Simulation summary

Task: estimate the r²SCAN+rVV10 result for a Sn atom (in C6H18N3Sn; bonded to 3 N, and to 2 O of the surface) of the adsorbed product of the step Sn(NMe2)4 → Sn(NMe2)3* + NMe2* on bare (10-10) facet of hexagonal wurtzite ZnO (areal coverage of 0.75 per square nanometer) (remark: the product may have lower forms).
Answer: shortest Sn–N bond length 2.05 Å, distance from Sn to its farthest bonded N neighbor 2.21 Å, Sn–O bond length to the surface 2.09 Å and z − z(top heavy atom of the adsorbate-free surface) 1.6 Å